PBEsol predicts that an ordered alloy with Ga on 1 of 16 C sites in C (space group Fd-3m) (F-43m C15Ga cell, zero net charge, (111)[11-2] shear deformation with all other strains free to relax) has a true shear stress (at 1.4% shear strain) of 3.52 GPa, a true shear stress (at 3.5% shear strain) of 9.09 GPa, a true shear stress (at 7% shear strain) of 18.8 GPa, a true shear stress (at 10.5% shear strain) of 28.1 GPa, a true shear stress (at 14% shear strain) of 36.8 GPa and a true shear stress (at 17.5% shear strain) of 44.4 GPa.

RPBE gives GaAs (space group F-43m) (sheared along [100] on (001), cell otherwise free to relax) a true shear stress (at 21% shear strain) of 8.81 GPa, a true shear stress (at 24.5% shear strain) of 9.70 GPa, a true shear stress (at 28% shear strain) of 10.2 GPa and a true shear stress (at 31.5% shear strain) of 9.88 GPa.